DFT results

Calculations on LaCu2 (I41/amd) with SG4 yield a density of states N(E) averaged over approximately E_F ± 0.2 eV of 0.666 states/eV per atom.

Calculations on the point defect Va_Ta× (next to 1 Al, 12 Cr and 3 Ta) in AlCr7VTa3 (#156) (supercell size: 36 atoms) with r²SCAN yield an average outward displacement of the defect's nearest neighbors of -0.026 Å and a largest atomic shift in the host crystal of 0.074 Å.

Calculations on Ga4Pt4La3 (#71) with PET-MAD-S 1.6 (machine-learned potential) yield a volume of 21.4 A^3/atom.

With r2SCAN+D3(BJ), we obtain for the (010) facet of Ga2Si2O7 (#14) (slab thickness = 14.1 Å) an ionization potential of 8.13 eV.

Calculations on Te substituting for Se in Hf6CoSe2 (P31m) (1 in 6) with PBEsol+DMFT yield a largest long-lived d-shell local moment in the paramagnetic state of 0.098 μB and a maximum instantaneous local moment of a d shell of 1.439 μB.

Calculations on ordered In0.2Al0.8As0.2P0.2Sb0.6 (#8) with PBEsol (remark: doubtful) yield an effective mass of electrons of 0.32 m_e.

Calculations on the point defect Co_Fe in a sheet of NiFe2Te2 (1/8 substitution) with HSE06 (remark: doubtful: it includes the strain energy of another functional's geometry) yield a substitution energy E_sub of -0.04 eV.

Calculations on the (010) surface of Mg2Ir3Zn3 (Amm2) (11.8 Å film) with r²SCAN yield a density of states N(E) averaged over approximately E_F ± 0.2 eV of 0.459 states/eV per atom.

With PBEsol, we obtain for the (10-10) facet of Sn2SrSe3 (#164) (slab thickness = 14.8 Å) a conduction band minimum below the vacuum level of 4.13 eV.

With PBEsol, we obtain for the point defect v_Ti× (site 2 of 2) in Al2InNiIr2Ti3 (#38) (supercell size: 27 atoms) a density of states N(E) averaged over approximately E_F ± 0.4 eV of 0.607 states/eV per atom.

With LDA, we obtain for Ti3MgO6 (#148) (remark: doubtful: the gap is so narrow that the bands may be inverted) an effective mass of electrons of 1.66 m_e.

With r²SCAN, we obtain for Co12W2Ta (#87) (remark: doubtful: it includes the strain energy of another functional's geometry) a ΔE_mix vs. I4/m TaCo4 and I4/m WCo4 of -2.436 meV per atom.

With SevenNet-0 (machine-learned potential), we obtain for Pb3SrSb2O (#44) (remark: doubtful: it relaxed to a cell whose proportions differ from the given one's by over 8%) a volume of 29.6 A^3/atom.

With r²SCAN, we obtain for BaGe7As12 (#148) a hole effective mass (harmonic mean over directions) of 0.452 m_e.

Calculations on SiTe2 (#72) with PET-OMat-S+D3(BJ) (machine-learned potential) yield a formation energy from the elements of 0.02 eV/atom.

Calculations on GaPd2Ba (#166) with HSEsol+SOC yield a theoretical band gap of 0.00 eV.

With PBEsol, we obtain for the point defect v_Rb× in MnNaRb2H6 (#164) (60-atom cell, μ_i = μ_i(pure element)) an energy of formation of 1.14 eV.

Calculations on NbSe2 (#187) with rVV10 yield a lattice parameter a of 3.509 Å and a lattice parameter c of 25.53 Å. When NbSe2 (P-6m2) is measured, a = 3.44, c = 25.24 Å (4Ha).

With HSE06, we obtain for the point defect P_Se in In3Se4 (#215) (1/16 substitution) a density of states N(E) averaged over approximately E_F ± 0.4 eV of 0.245 states/eV per atom.

With r²SCAN, we obtain for the point defect Ni_Si× in ZnNi9Si2 (#123) (supercell size: 48 atoms) an average outward displacement of the defect's nearest neighbors of 0.016 Å and a largest atomic shift in the host crystal of 0.027 Å.

Calculations on ZnIr2Zr (#225) with r²SCAN yield a lattice parameter a of 6.302 Å.

Calculations on the point defect Si_Ge (site 2 of 7) in Sn5Ge7 (#8) (14.3% Si substitution) with PBEsol yield a density of states N(E) averaged over approximately E_F ± 0.4 eV of 0.103 states/eV per atom.

With r²SCAN, we obtain for the (100) facet of CuPt2Y (#139) (slab thickness = 4.1 Å) a surface formation energy of 1.55 J/m^2.

Calculations on the point defect v_Ag× (site 2 of 2) in AlMnAg2S4 (#82) (supercell size: 32 atoms) with r²SCAN (remark: doubtful: the average over energy may be far from the value at the Fermi level itself, and can even change the other way) yield a density of states N(E) averaged over approximately E_F ± 0.4 eV of 0.372 states/eV per atom.